crystal	symmetry	method	result
orthorhombic SbAsO3	Pna2_1	r2SCAN+rVV10	density 4.85 g cm⁻³; decomposition energy ΔEd (compound minus competing phases) 25 meV/atom; atomization energy per atom 4.25 eV atom⁻¹
tetragonal CaNi2Al2	I4/mmm	DFT (PBEsol)	density 4.32 g cm⁻³; density of states at the Fermi energy 0.56 per eV per atom
tetragonal Ba2ZrTiS6	I4/m	r2SCAN+rVV10	density 4.30 g cm⁻³; atomization energy per atom 5.43 eV atom⁻¹
rhombohedral In2ZrBr3Cl3	R3	r2SCAN+rVV10	density 4.14 g cm⁻³; atomization energy per atom 3.65 eV atom⁻¹